DFT results

a pair of neutral Sc and Bi atoms in vacuum (lowest-energy state found, zero impact parameter, as a function of c.m. collision energy) was studied in scalar-relativistic Hartree-Fock (remark: not checked against measurements; lacks spin-orbit coupling, which matters here), where its distance of closest approach at 3 eV equals 2.187 Å, its distance of closest approach at 10 eV equals 1.852 Å, its distance of closest approach at 30 eV equals 1.536 Å and its distance of closest approach at 100 eV equals 1.197 Å.

an isolated pair of neutral Be and Y atoms (lowest electronic state found, head-on collision, by centre-of-mass energy) was studied in scalar-relativistic LDA (remark: not checked against measurements), where its distance of closest approach at 1000 eV equals 0.3462 Å and its distance of closest approach at 3000 eV equals 0.2033 Å.

Within scalar-relativistic CCSD(T), a pair of neutral I and Ba atoms in vacuum (lowest-energy state found, zero impact parameter, as a function of c.m. collision energy) (remark: not checked against measurements) is found to have a distance of closest approach at 1 eV of 2.327 Å, a distance of closest approach at 3 eV of 2.227 Å, a distance of closest approach at 10 eV of 2.013 Å, a distance of closest approach at 30 eV of 1.730 Å, a distance of closest approach at 100 eV of 1.361 Å and a distance of closest approach at 300 eV of 1.043 Å.

a pair of neutral Cd and Hg atoms in vacuum (lowest-energy state found, zero impact parameter, as a function of c.m. collision energy) was studied in scalar-relativistic r2SCAN (remark: not checked against measurements), where its distance of closest approach at 1000 eV equals 0.760 Å and its distance of closest approach at 3000 eV equals 0.558 Å.

an isolated pair of neutral As and Te atoms (lowest electronic state found, head-on collision, by centre-of-mass energy) was studied in scalar-relativistic r2SCAN (remark: not checked against measurements), where its distance of closest approach at 1 eV equals 1.884 Å, its distance of closest approach at 3 eV equals 1.813 Å, its distance of closest approach at 10 eV equals 1.656 Å, its distance of closest approach at 30 eV equals 1.440 Å, its distance of closest approach at 100 eV equals 1.155 Å and its distance of closest approach at 300 eV equals 0.909 Å.

an isolated pair of neutral Sc and La atoms (lowest electronic state found, head-on collision, by centre-of-mass energy) was studied in scalar-relativistic MP2 (remark: not checked against measurements; less sure, as one determinant describes the pair poorly), where its distance of closest approach at 30 eV equals 1.436 Å.